First-principles data

Q: What does r²SCAN give for PbIn$_{2}$S$_{4}$ [#62]?
A: The formation energy is -0.7 eV per atom.

Task: estimate the r²SCAN result for Ir$_{3}$InGa$_{2}$ [#123].
Answer: mean Bader basin volume (Ir) 18.5 Å³, mean Bader basin volume (In) 14.2 Å³ and mean Bader basin volume (Ga) 9.6 Å³